MnCs2Cl4 (space group C2/m) was studied in DFT-PBEsol, where its maximum site-projected spin moment equals 4.337 μ_B. As measured, MnCs2Cl4 (α (low-temperature, K2NiF4 type), I4/mmm) has an ordered moment of 4.9 μB (for Mn, 4.2 K, neutron diffraction). A (111) slab of SnFe3 (space group Pm-3m) (6.5 Å slab) was studied in DFT-PBEsol, where its maximum site-projected spin moment equals 2.371 μ_B. Within r²SCANh, CuRuCa2O6 (space group R3) (remark: doubtful) is found to have a maximum site-projected spin moment of 1.852 μ_B. Within DFT-HSE06, a (100) slab of CoBaTe2O8 (space group C2/m) (8.4 Å slab) is found to have a maximum site-projected spin moment of 2.014 μ_B. The (11-20) surface of MgVN2 (space group R-3m) (4.3 Å film) was studied in DFT-r2SCAN, where its maximum site-projected spin moment equals 0.701 μ_B. Within DFT-r2SCAN, a (10-10) film of LiTl2TiCl6 (about 12 Å thick (on the ordered crystal's own axes)) is found to have a maximum site-projected spin moment of 0.846 μ_B. Within DFT-r2SCAN, a (100) slab of In2Co (space group Fddd) (6.4 Å slab) is found to have a maximum site-projected spin moment of 1.755 μ_B. Within DFT-HSE06, FeLa2MgSe5S (space group P1) is found to have a maximum site-projected spin moment of 1.307 μ_B. Within DFT-HSE06, La4FeCo3Sn4N4 (space group I-42m) (remark: doubtful) is found to have a maximum site-projected spin moment of 2.877 μ_B. Within HSEsol, the (111) surface of Rb2ReCl6 (space group Fm-3m) (11.5 Å film) (remark: not the ground state) is found to have a maximum site-projected spin moment of 2.096 μ_B. An atomically thin sheet of SnVHfS6 (space group Cm) (1-layer) was studied in r²SCAN+rVV10, where its maximum site-projected spin moment equals 1.105 μ_B. Within DFT-PBEsol, a neutral Ta vacancy (site 1 of 2) in LaAlTa2O8 (space group Cm) (24-atom cell) is found to have a maximum site-projected spin moment of 0.639 μ_B.